Simulation summary

orthorhombic gallium niobate (GaNbO$_4$) [Pnc2, no. 30], (010) face, film thickness 7.0 Å by optPBE-vdW => electron affinity χ 5.75 eV
BaCoTaO5 [C2/c], (010) surface, 9.5 Å film by DFT (PBEsol) => electron affinity χ 4.80 eV
monoclinic Ca$_3$HfZr$_2$N$_6$ [C2/m, no. 12], (100) face, film thickness 21.1 Å by DFT-LDA => electron affinity χ 3.22 eV
monoclinic Ga$_3$PAs$_2$ [C2, no. 5], (100) face, film thickness 5.9 Å by HSE06 hybrid DFT => electron affinity χ 4.64 eV